Calculated properties

Crystal	Space group	Theory	Enthalpy of formation [eV/atom]
HfTi4Sn	P6/mmm	DFT (r2SCAN)	-0.18